bare Al(111) surface, band of the symmetric Mo-C stretch of C bonded to Mo and O (one mode per cell) at the reacting site after the step Mo(CO)6 → Mo(CO)5* + CO*, slab model with a cell area of 1.1 nm²
functional: rev-vdW-DF2
remark: such values missed their lab check in r2SCAN+rVV10; the product may have lower forms
harmonic wavenumber: 450 cm-1

AlN, beryllium atom occupying an aluminum lattice site paired with a germanium atom occupying an aluminum lattice site, charge +1, C1 symmetry, local vibrational mode: the only one, in a phonon gap
functional: PBEsol at r2SCAN's lattice
remark: its lab check passed, but had no case like this
harmonic wavenumber: 590 cm-1

Ru(0001) surface with a (2×2) overlayer of O in hcp hollows at 0.25 ML coverage, band of the C-H stretch of CH2 bonded to C and Ru (the lower in wavenumber of 2 such; one mode per cell) at the reacting site after the step Pt(MeCp)Me3 → C9H15Pt* + H* (Pt(MeCp)Me3 dissociates at a C-H bond of the ring's methyl), slab model with a cell area of 1.0 nm²
functional: PBEsol
remark: such values missed their lab check in r2SCAN+rVV10; the product may have lower forms
harmonic wavenumber: 2868 cm-1

(101)-oriented alpha-cristobalite SiO2 with 4.9 Q3 Si-OH surface sites per nm², band of the antisymmetric N-C stretch of CH3 bonded to N (mixed with the rock of CH3 bonded to N; the 3rd highest in wavenumber of 3 such; one mode per cell) at the reacting site after the step Hf-O-H* + SiH(NMe2)3 → Hf-O-SiH(NMe2)2* + HNMe2 (earlier: HfCl4 binds at O-H and loses Cl as HCl, then H2O replaces the grafted group's Cl with OH, releasing HCl (three times)), slab model with a cell area of 1.6 nm²
functional: PBEsol
remark: such values missed their lab check in r2SCAN+rVV10; the product may have lower forms
harmonic wavenumber: 1035 cm-1

hydroxylated monoclinic HfO2(-111), with 2.3 terminal OH and 2.3 bridging OH per nm², band of the O-H stretch of hydrogen-bonded OH bonded to three Hf (one mode per cell) at the reacting site after the step O-H* + O-MoO2Cl* → (O)2MoO2* + HCl (earlier: MoO2Cl2 binds at O-H and loses Cl as HCl), 1.3 nm² cell
functional: PBEsol
remark: such values missed their lab check in r2SCAN+rVV10; other bonds also changed, which the equation doesn't show; the product may have lower forms
harmonic wavenumber: 3380 cm-1

alpha-quartz GeO2 (space group P3121), P on Ge's site next to a vacancy of O, charge -1, C1 symmetry, local vibrational mode: the 2nd highest of 7, mainly a stretch of O-P
functional: HSE06 at r2SCAN's lattice
remark: its lab check passed, but had no case like this
harmonic wavenumber: 1087 cm-1

MgO (space group Fm-3m), Al on Mg's site next to B on Mg's site, charge +2, Cs symmetry, local vibrational mode: the highest of 4
functional: HSE06 at r2SCAN's lattice
remark: its lab check passed, but had no case like this
harmonic frequency calculated in the 78-atom host supercell with one k-point: 1187 cm-1

clean p(2×2)-reconstructed Si(100) surface with asymmetric dimers, band of the Hf-Cl stretch of Cl bonded to Hf (mixed with the motion of the slab's own bonds; the lower in wavenumber of 2 such; 2 modes per cell) at the reacting site before the step HfCl3* → HfCl2* + Cl* (earlier: HfCl4 dissociates at its bond to Cl), slab model with a cell area of 1.2 nm²
functional: PBEsol
remark: less sure, as it couples to atoms that were held
intensity-weighted band center in the harmonic approximation: 330 cm-1

AlAs, carbon atom occupying an arsenic lattice site paired with the hydrogen interstitial, charge 0, C3v symmetry, local vibrational mode: the highest of 9, mainly a stretch of C-H
functional: RPBE at r2SCAN's lattice
harmonic frequency calculated in the 64-atom host supercell with one k-point: 2724 cm-1

zinc-blende Si0.5Ge0.5 (space group F-43m), carbon atom occupying a silicon lattice site paired with the hydrogen interstitial, an ordered alloy, charge 0, C3v symmetry, local vibrational mode: the 4th highest of 4
functional: r2SCAN
harmonic wavenumber: 486 cm-1
harmonic frequency with the defect's H replaced by D: 471 cm-1
harmonic frequency with ¹³C substituted for ¹²C at the defect C atom: 471 cm-1

zinc-blende SiC, phosphorus atom occupying a silicon lattice site paired with a silicon vacancy, 3C polytype, charge -1, Cs symmetry, local vibrational mode: the highest of 3, mainly a stretch of C-P
functional: PBEsol at r2SCAN's lattice
remark: may lie within the host's longitudinal optical band
harmonic wavenumber: 979 cm-1

bare Rh(111), band of the C-C stretch of CH3 bonded to C (one mode per cell) at the reacting site before the step Et* + H* → C2H6 (earlier: C2H6 dissociates at a bond to H), 1.0 nm² cell
functional: rev-vdW-DF2
remark: such values missed their lab check in r2SCAN+rVV10
harmonic wavenumber: 988 cm-1

θ-Al2O3, hafnium atom occupying an aluminum lattice site paired with the hydrogen interstitial, charge 0, Cs symmetry, local vibrational mode: the 3rd highest of 3
functional: HSE06 at r2SCAN's lattice
harmonic frequency calculated in the 100-atom host supercell with one k-point: 1344 cm-1

bare Ni(111) surface, band of the antisymmetric Mo-O stretch of O bonded to Mo and Ni (one mode per cell) at the reacting site after the step MoO2Cl2 → MoO2Cl* + Cl*, slab model with a cell area of 0.8 nm²
functional: PBEsol
remark: such values missed their lab check in r2SCAN+rVV10; the product may have lower forms
harmonic wavenumber: 795 cm-1

bare Ir(111) surface, band of the symmetric Si-C stretch of CH3 bonded to Si (one mode per cell) at the reacting site after the step SiMe3* → SiMe2* + Me* (earlier: SiMe3(NMe2) dissociates at its bond to NMe2), slab model with a cell area of 1.0 nm²
functional: r2SCAN+rVV10
remark: such values missed their lab check in r2SCAN+rVV10; the product may have lower forms
harmonic wavenumber: 669 cm-1
harmonic band position after H → D exchange: 605 cm-1

InP, oxygen interstitial, charge 0, C1 but nearly Cs symmetry, local vibrational mode: the highest of 5 found about its light atoms, mainly a stretch of P-O
functional: r2SCAN
remark: the defect has a further local mode, which wasn't calculated
harmonic wavenumber: 955 cm-1
harmonic frequency calculated in the 64-atom host supercell with one k-point: 958 cm-1
ω_harm (¹⁶O→¹⁸O at defect O): 915 cm-1

Si0.75Ge0.25(001)-2×1 (clean), band of the symmetric P-H stretch of PH2 bonded to Si (one mode per cell) at the reacting site after the step PH3(g) → PH2* + H* (at the two atoms of one dimer (bare Si and bare Si)), slab model with a cell area of 2.4 nm²
functional: rev-vdW-DF2
remark: the product may have lower forms
harmonic wavenumber: 2252 cm-1

hydroxylated m-ZrO2(001) surface at a bridging OH coverage of 7.5 nm⁻², band of the bend of OH bonded to two Zr (the 3rd highest in wavenumber of 3 such; 2 modes per cell) at the reacting site before the step O-H* + HfCl4 → O-HfCl3* + HCl, slab model with a cell area of 1.1 nm²
functional: PBEsol
remark: such values missed their lab check in r2SCAN+rVV10; less sure, as it couples to atoms that were held
intensity-weighted band center in the harmonic approximation: 609 cm-1

cubic Y2O3 (space group Ia-3), oxygen vacancy paired with the hydrogen interstitial, charge +1, C1 symmetry, local vibrational mode: the 3rd highest of 3
functional: HSE06 at r2SCAN's lattice
remark: the H fills the vacancy
harmonic wavenumber: 848 cm-1

hexagonal La2O3 (space group P-3m1), silicon atom occupying a lanthanum lattice site paired with the hydrogen interstitial, charge +2, C1 but nearly Cs symmetry, local vibrational mode: the 2nd highest of 7
functional: PBEsol at r2SCAN's lattice
remark: its lab check passed, but had no case like this; may depend on the cell's size and k-points
harmonic wavenumber: 881 cm-1

bare Mo(110) surface, band of the bend of CH bonded to two C and two Mo (mixed with the C-C stretch of CH bonded to two C and two Mo; the 3rd highest in wavenumber of 7 such; 2 modes per cell) at the reacting site before the step C5H5* → C5H4* + H* (earlier: Cp is adsorbed alone), slab model with a cell area of 1.1 nm²
functional: rev-vdW-DF2
remark: such values missed their lab check in r2SCAN+rVV10
intensity-weighted band center in the harmonic approximation: 1196 cm-1

cubic CaF2 (space group Fm-3m), native fluorine interstitial paired with the hydrogen interstitial, charge 0, C3v symmetry, local vibrational mode: the 3rd highest of 4
functional: HSE06 at r2SCAN's lattice
harmonic wavenumber: 523 cm-1

beta-Ga2O3, beryllium atom occupying a gallium lattice site paired with an iron atom occupying a gallium lattice site, charge +1, at a 4-fold site of Ga and a 6-fold site of Ga, C1 symmetry, local vibrational mode: the highest of 2
functional: RPBE at r2SCAN's lattice
remark: its lab check passed, but had no case like this
harmonic wavenumber: 917 cm-1

CuAu-I ordered In0.5Ga0.5As, silicon atom occupying an indium lattice site paired with an indium vacancy, In and Ga in alternate (001) planes (the real alloy is mostly random), charge -1, Cs symmetry, local vibrational mode: the 2nd highest of 3
functional: HSE06 at r2SCAN's lattice
harmonic frequency calculated in the 64-atom host supercell with one k-point: 348 cm-1

β-phase Si3N4 (0001) surface with areal densities of 6.0 NH2/nm² and 6.0 NH/nm², band of the Si-N stretch of NH2 bonded to Si (2 modes per cell) at the reacting site after the step N-H* + HfCp(NMe2)3 → N-Hf(C5H5)(NMe2)2* + HNMe2, slab model with a cell area of 1.5 nm²
functional: rev-vdW-DF2
remark: such values missed their lab check in r2SCAN+rVV10; the product may have lower forms
intensity-weighted band center in the harmonic approximation: 823 cm-1

cuprite (Cu2O), copper vacancy paired with the hydrogen interstitial, charge 0, C3v symmetry, local vibrational mode: the 2nd highest of 5, a bend or wag of H across its bond to O, 2-fold degenerate
functional: PBEsol at r2SCAN's lattice
remark: may depend on the cell's size and k-points
harmonic wavenumber: 1169 cm-1

cubic (zinc-blende) ZnS(110) with H2S adsorbed two-thirds molecularly and one-third dissociatively as SH and H, at one molecule per surface Zn site, band of the bend of SH bonded to three Zn (the lower in wavenumber of 2 such; one mode per cell) at the reacting site after the step S-H* + HfCl4 → S-HfCl3* + HCl, slab model with a cell area of 1.2 nm²
functional: r2SCAN+rVV10
remark: the product may have lower forms; less sure, as it couples to atoms that were held
harmonic wavenumber: 604 cm-1
harmonic band position after H → D exchange: 442 cm-1

clean Ge(001)-(2×1) surface, band of the bend of SiH bonded to two Cl and Ge (the lower in wavenumber of 2 such; one mode per cell) at the reacting site after the step SiH2Cl2(g) → SiHCl2* + H* (at the two atoms of one dimer (bare Ge and bare Ge)), slab model with a cell area of 2.6 nm²
functional: rev-vdW-DF2
remark: the product may have lower forms
harmonic wavenumber: 700 cm-1

a-InGaZnO4 surface at a coverage of 6.9 OH/nm², band of the In-O stretch of OH bonded to Ga and In (mixed with the skeletal bend at OH bonded to Ga and In; skeletal bend at Mo bonded to Cl and four O; one mode per cell) at the reacting site before the step O-MoO2Cl* + H2O → O-MoO2(OH)* + HCl (earlier: MoO2Cl2 binds at O-H and loses Cl as HCl), slab model with a cell area of 1.2 nm²
functional: r2SCAN+rVV10
remark: such values missed their lab check in r2SCAN+rVV10; one small patch, and a learned potential made the glass; less sure, as it couples to atoms that were held
harmonic wavenumber: 407 cm-1
harmonic band position after H → D exchange: 402 cm-1

wurtzite GaN (space group P63mc), Sc on Ga's site next to interstitial N, charge +2, Cs symmetry, local vibrational mode: the highest of 3, mainly a stretch of N-N
functional: RPBE at r2SCAN's lattice
harmonic wavenumber: 1777 cm-1